First-principles data

Ga2Ag9Sr3 (Immm, no. 71) / DFT-r2SCAN / real part of the dielectric function at 633 nm: -15 / absorptive part ε2 of the complex permittivity for 633 nm light: 13